Calculated properties

At the r2SCAN+rVV10 on rescaled PBEsol geometries level, the step edge parallel to [-12-10] between (10-10) terraces of Co (P6_3/mmc, #194) (not reconstructed, height of one monolayer) (remark: not checked against measurements; not resolved from the numerical error) shows an inverse-square step repulsion constant A (A/w² contribution to the step energy per length at separation w) of -165 meV Å. According to LDA on rescaled PBEsol geometries, the step edge parallel to [010] between (100) terraces of Rh (Fm-3m, #225) (not reconstructed, height of one monolayer) (remark: not checked against measurements; not resolved from the numerical error) has an inverse-square step repulsion constant A (A/w² contribution to the step energy per length at separation w) of 103 meV Å. At the LDA on rescaled PBEsol geometries level, the step edge parallel to [001] between (110) terraces of Cu (Fm-3m, #225) (not reconstructed, height of one monolayer) (remark: not checked against measurements; not resolved from the numerical error) shows an inverse-square step repulsion constant A (A/w² contribution to the step energy per length at separation w) of 13 meV Å. At the RPBE on rescaled PBEsol geometries level, the step edge parallel to [1-11] between (110) terraces of WSi2 (C11b structure, unreconstructed, one-layer-high step edge) (remark: not checked against measurements; not resolved from the numerical error) shows an inverse-square step repulsion constant A (A/w² contribution to the step energy per length at separation w) of -50 meV Å.